near-interface V_O at Si(001)/SiO2, interface model 3, 5.7 Å into the amorphous SiO2 from interface 1, total charge 0, reaction: Si-Si + a free H atom → Si• + H-Si, or a bridge of H | RPBE (remark: one path at one site in one model; the start is hardly a minimum; not checked against measurements) | E_TS − E_IS: 0.03 eV | reaction energy: -1.23 eV